Calculated properties

compound & symmetry & system & theory & remark & result \\
\hline
NiAs-type AlP & P6$_{3}$/mmc, no. 194 & Sb$_\text{P}$ defect, 1 in every 18 substituted & mBEEF & doubtful: it includes the strain energy of another functional's geometry & substitutional energy 1.64 eV \\
HfTiS4 & Imma & - & HSE06 & - & calculated VBM–CBM gap 0.50 eV \\
TiVSn$_{2}$S$_{8}$ & C2/m, no. 12 & neutral interstitial vanadium, 24-atom supercell & r2SCAN & doubtful: the average over energy may be far from the value at the Fermi level itself, and can even change the other way & electronic DOS in a window of about ±0.4 eV centered on the Fermi energy 0.274 states/eV per atom; spin polarization P close to the Fermi level 80.06 % \\
(101)-oriented Sr$_{2}$Cu$_{6}$As$_{5}$ surface & I4/mmm, no. 139 & 4.1 Å slab & r2SCAN & - & work function Φ 3.70 eV \\
Ru$_{5}$Si$_{3}$ & P6$_{3}$/mcm, no. 193 & neutral Si$_\text{Ru}$ defect (14-fold site), supercell size: 32 atoms, chemical potential limit: Ru-rich & r2SCAN & - & energy of formation 1.80 eV \\
TiCuAl$_{2}$ & P1, no. 1 & neutral Va$_\text{Al}$ defect (next to 9 Al and 3 Cu), 36-atom supercell, referenced to the pure elements & HSE06 & doubtful: it includes the strain energy of another functional's geometry & energy of formation 1.40 eV \\
HfSn$_{2}$PtS$_{8}$ & P3m1, no. 156 & Se$_\text{S}$ defect (site 6 of 8), 1 in every 24 substituted & DD-r²SCANH & - & calculated widest gap in the density of states around E$_{F}$ 1.689 eV; calculated electronic gap between occupied and empty levels 1.689 eV \\
NiIn$_{2}$GeO$_{6}$ & R3, no. 146 & Ga$_\text{Ge}$ defect, 1 in every 4 substituted & r²SCAN+rVV10 & doubtful: it includes the strain energy of another functional's geometry & substitutional energy 0.65 eV \\
lautite (CuAsS) & - & (110) surface plane, 7.1 Å slab & PBEsol & - & work function Φ 4.79 eV \\
Ni$_{4}$CuIn & F-43m, no. 216 & neutral Va$_\text{In}$ defect, 24-atom supercell, referenced to the pure elements & HSE06 & not the ground state; doubtful: it includes the strain energy of another functional's geometry & energy of formation 3.20 eV \\
SrHfZr2N4 & R3m & Pb substituting for Zr (site 2 of 2), 1 in 8 & r²SCAN+SOC & doubtful: it includes the strain energy of another functional's geometry & substitutional energy 6.97 eV \\
ZrPtZn$_{2}$ & F-43m, no. 216 & - & PBEsol & - & formation enthalpy -0.61 eV/atom \\
Ir$_{2}$AuZn$_{4}$ & Cmmm, no. 65 & Ga$_\text{Zn}$ defect (11-fold site), 1 in every 16 substituted & HSE12 & - & electronic DOS in a window of about ±0.4 eV centered on the Fermi energy 0.187 states/eV per atom \\
KBa$_{2}$BiO$_{5}$ & Immm, no. 71 & - & PBEsol & - & formation enthalpy -1.94 eV/atom \\
(110)-oriented BaPt$_{2}$Sb$_{2}$ surface & C2/m, no. 12 & 9.5 Å slab & r²SCAN+rVV10+SOC & - & work function Φ 3.85 eV \\
ordered Sr$_{0.75}$Ca$_{0.25}$FeO$_{3}$ & Amm2, no. 38 & neutral Va$_\text{Sr}$ defect (site 3 of 3), 40-atom supercell, referenced to the pure elements & PBEsol & - & energy of formation 7.94 eV \\
Li2CrF6 & P42/mnm & neutral Cr vacancy, 36-atom cell & PBEsol & - & total spin moment m$_{s}$ of the cell 4 μB; largest single-site spin moment (m$_{max}$) 1.348 μB \\
IrSiTe & P2$_{1}$/c, no. 14 & - & HSE06 & - & minimum distance between any two atoms 2.361 Å \\
(11-20)-oriented HgGa$_{4}$P$_{4}$Se surface & R3m, no. 160 & 7.8 Å slab & r2SCAN & - & surface energy 0.66 J/m2 \\
ZrWMoN2 & Cc & (010) surface, 7.8 Å film & PBEsol+DMFT & - & largest local d moment surviving at long times in the paramagnet 0.103 μB; maximum instantaneous local moment of a d shell 1.752 μB; quasiparticle mass enhancement factor m*/m$_{b}$ 1.056 \\
Na2PdH4 & I4/mmm & (101) surface, 12.3 Å film & HISS & doubtful: it includes the strain energy of another functional's geometry & surface energy 0.19 J/m2 \\
ordered Hg$_{0.125}$Zn$_{0.875}$S & P3m1, no. 156 & neutral Hg$_\text{Zn}$ defect (site 4 of 7), 48-atom supercell, referenced to the pure elements & PBEsol & - & energy of formation 1.41 eV \\
NaGaO$_{2}$ & I-42d, no. 122 & Mg$_\text{Na}$ defect, 1 in every 8 substituted & HSE06 & - & calculated widest gap in the density of states around E$_{F}$ 4.016 eV; calculated electronic gap between occupied and empty levels 0.000 eV \\
(100)-oriented SrMg$_{2}$Sn$_{2}$ surface & P4/nmm, no. 129 & 7.1 Å slab & r²SCAN+rVV10 & - & CBM depth below vacuum 2.92 eV \\